First-principles data

pristine InP(110), surface In atom (bonded to 3 P; 0.7 Å below the surface's top heavy atom; one of 6 alike) by r2SCAN ΔSCF on r2SCAN+rVV10 geometries → In 3d5/2 core-level shift with respect to the substrate line 0.29 eV, initial-state component of the In 3d5/2 binding energy shift with respect to the substrate line 0.17 eV, relaxation contribution to the In 3d5/2 chemical shift with respect to the substrate peak 0.12 eV
pair of neutral Cl and Pb atoms in vacuum, lowest-energy state found, classical scattering from the repulsive branch, as a function of c.m. collision energy by scalar-relativistic r2SCAN (remark: not checked against measurements) → momentum-transfer cross section at 100 eV 4.68 Å², momentum-transfer cross section at 300 eV 2.85 Å², momentum-transfer cross section at 1000 eV 1.53 Å², momentum-transfer cross section at 3000 eV 0.778 Å²
gas-phase dissociative electron attachment e⁻ + NHEt → C2H5⁻ + NH, parent molecule: ethylaminyl radical by ωB97M-V//ωB97X-D3(BJ) (remark: not checked against measurements) → thermochemical threshold at 0 K 3.61 eV
BH3 adsorbed on a free monolayer of MoS2, coverage 0.72 per nm², intact by r2SCAN+rVV10 (remark: not checked against measurements) → adsorption energy relative to ½ B2H6 0.28 eV
amorphous Hf2Si2O5N2, reaction Si-O + HF → Si-F + H-O of one molecule with one Si-O bond, mean over 2 typical bonds by r2SCAN+rVV10 (remark: barely checked against measurements; a learned potential made the glass; probably about 0.2 eV too low, to judge by coupled cluster on molecules; the search is unsure in glasses with a metal; many such bonds gave no path; the molecule may have easier ways to react; at some sites the attacked bond doesn't fully break; at some sites a higher saddle may lie on the way) → energy of the transition state with respect to the separated reactants (free molecule and glass) 0.64 eV
the third transition state in the aqueous cleavage of the In-P bond of In(OH)2(H2O)-PH2 (a cluster model of InP) by HF2⁻, 3 further explicit waters, etchant at 1 mol/L, a path on which the metal first binds the new group; at this point: In-P breaks by B3LYP-D4/C-PCM → In–P distance to the leaving group 3.668 Å, imaginary frequency (absolute value) 39 1/cm
O-doped wurtzite AlN with O on 6.25% of anion sites and charge-compensating vacancies on 2.08% of cation sites, (0001) film at -1% biaxial strain, Al47N45O3 cell, single domain by LDA (remark: not checked against measurements) → piezoelectric stress coefficient e33 1.43 C m⁻², piezoelectric stress coefficient e31 -0.76 C m⁻², piezoelectric stress coefficient e15 -0.43 C m⁻², clamped-film piezoelectric coefficient e31,f -1.17 C m⁻²
hydroxylated α-Al2O3(0001) (15.3 bridging OH/nm²), band of the bend of OH bonded to Mo (mixed with the Mo-O stretch of O bonded to Al and Mo; one mode per cell) at the reacting site after the step O-MoF5* + H2O → O-MoF4(OH)* + HF (earlier: MoF6 binds at O-H and loses F as HF), computational cell 1.4 nm² in area by r2SCAN+rVV10 (remark: the product may have lower forms) → fraction of the band's vibrational character from the assigned motion 76 %
the gas-phase dissociative electron attachment e⁻ + NbEtF4 → NbEtF3 + F⁻ by r2SCAN-D4//ωB97X-D3(BJ) (remark: not checked against measurements) → thermochemical threshold at 0 K 2.28 eV
pristine TiN(100), C atom (bonded to 3 H and C) of intact adsorbed butanal, surface coverage 0.86 nm⁻² by r2SCAN+rVV10 → bonded C–H distance 1.09 Å, C–C bond length 1.52 Å, height relative to the topmost heavy atom of the surface before adsorption 4.0 Å
MoO2F adsorbed on Mo(111) by rev-vdW-DF2 (remark: this method missed its lab check) → adsorption energy, with more negative values meaning stronger binding -6.67 eV, formation energy relative to Mo(s), HF(g), H2O(g) and H2(g) -4.81 eV
self-standing CeO2(111) film of 5 cationic layers derived from the bulk Fm-3m fluorite structure, pristine surface by r2SCAN+rVV10 (remark: this method missed its lab check) → interlayer relaxation between cation layers 1 and 2 relative to the bulk (numbered from the surface, averaged over both faces) -0.7 %, interlayer relaxation between cation layers 2 and 3 relative to the bulk (numbered from the surface, averaged over both faces) 0.1 %
C in Fd-3m, Si on C's site, charge 0 by r2SCAN (remark: such values missed their lab check) → initial-state chemical shift of the C 1s binding energy with respect to the defect-free host, averaged over 4 atoms located 1.7 Å from the center of the defect -1.27 eV, initial-state chemical shift of the C 1s binding energy with respect to the defect-free host, averaged over 11 atoms located 2.6 Å from the center of the defect 0.09 eV, initial-state chemical shift of the C 1s binding energy with respect to the defect-free host, averaged over 4 atoms located 3.0 Å from the center of the defect 0.09 eV
B4 ZnO, copper–vacancy complex (Cu_Zn–Vac_Zn), energetically preferred configuration in each charge state by r2SCAN (remark: not checked against measurements) → relaxation volume in charge state -1 with the Fermi level at the valence band maximum -1.7 Å³, relaxation volume (charge state -1, electron reservoir at the CBM) -3.3 Å³, rate of change of the formation energy with equibiaxial tensile strain in (001), charge -1, Fermi level at the top of the valence band 25 meV/%, rate of change of the formation energy with uniaxial-stress tensile strain along [100], q = -1, Fermi energy at the valence band edge, lowest value over orientations 3 meV/%, strain coefficient of the formation energy (tension positive) for uniaxial loading along [100] with free lateral relaxation, most positive over orientations, charge -1, Fermi level at EV 13 meV/%
gas-phase reaction SnH3(tBu) → SnH2 + isobutane by transition-state theory on r2SCAN-D4//PBE0-D3(BJ) (remark: not checked against measurements; the program warned about an electronic state) → log10 of the high-pressure-limit rate constant in s⁻¹ at 200 °C -7.7, log10 of the high-pressure-limit rate constant in s⁻¹ at 300 °C -3.9, log10 of the high-pressure-limit rate constant in s⁻¹ at 400 °C -1.3
free-standing GeO2 in the rutile structure (P42/mnm, (101) slab, thickness = 6 cation layers), 1 adsorbed H2O per face in a 2×1 cell (46 Å²) by r2SCAN+rVV10 (remark: not checked against measurements) → avg. cation Bader charge, cation layer no. 1 from surface, avg. of both faces 2.49 e, avg. cation Bader charge, cation layer no. 2 from surface, avg. of both faces 2.59 e, avg. cation Bader charge, cation layer no. 3 from surface, avg. of both faces 2.59 e